Task: estimate the PBE0@PBE result for HfSSe (Pm, No. 6).
Answer: computed band gap 1.8 eV